When HCHO* dissociation to HCO* + H* on CH2CHCH2/Rh(111) with 3.0 CH2CHCH2 species/nm² (lateral cell area: 1.01 nm²) is calculated with harmonic transition-state theory on optB88-vdW//rev-vdW-DF2 (remark: the same calculation in rev-vdW-DF2 missed its lab check on clean surfaces' barriers), the log10 of the rate constant of the forward reaction in s⁻¹ at 200 °C is 12.4, the log10 of the rate constant of the forward reaction in s⁻¹ at 300 °C is 12.6, the log10 of the rate constant of the forward reaction in s⁻¹ at 400 °C is 12.7 and the log10(k_rev/s⁻¹) at 300 °C, per site at unit coverages is 7.2. We ran harmonic transition-state theory on rev-vdW-DF2 on the elementary step CH3C(O)CHC(CH2)O* → CH2C(O)CHC(CH2)O* + H* at the Al/Ru-terminated (110) surface of RuAl (remark: this method missed its lab check on barriers) and found that its log10 of the rate constant of the forward reaction in s⁻¹ at 200 °C is 9.8, its log10 of the rate constant of the forward reaction in s⁻¹ at 300 °C is 10.3, its log10 of the rate constant of the forward reaction in s⁻¹ at 400 °C is 10.7 and its log10(k_rev/s⁻¹) at 300 °C, per site at unit coverages is 8.0. We ran harmonic transition-state theory on RPBE//rev-vdW-DF2 on the reaction Ni(CH2CHCH2)(Cp)* → Ni(cyclo[CCHCHCHCH])(CH2CHCH2)* + H* on Al/Ni-terminated NiAl(110) precovered with 5.3 CH3 per nm² (lateral cell area: 0.94 nm²) (remark: may be too fast, as any rise to the separated fragments isn't counted; the reactant is unbound in this method, so this means little) and found that its log10 of the rate constant of the forward reaction in s⁻¹ at 200 °C is -2.2, its log10 of the rate constant of the forward reaction in s⁻¹ at 300 °C is 0.4 and its log10 of the rate constant of the forward reaction in s⁻¹ at 400 °C is 2.2. We ran harmonic transition-state theory on RPBE//rev-vdW-DF2 on the reaction Ru(CH2CHCHCH2)(PhEt)* → Ru(PhEt)* + CH2CHCHCH2* on Ru(10-11) (PhEt: ethylbenzene) (remark: an adsorbate's ring lies on the surface, and has nearly left its metal) and found that its log10 of the rate constant of the forward reaction in s⁻¹ at 200 °C is 11.3, its log10 of the rate constant of the forward reaction in s⁻¹ at 300 °C is 11.6 and its log10 of the rate constant of the forward reaction in s⁻¹ at 400 °C is 11.8.